With r²SCAN, we obtain for a Σ7(123) grain boundary in Mo with its roomy atom taken out, in a 2-fold cell an excess free volume of 0.595 angstrom and a specific resistance γR of 0.828 fΩ m².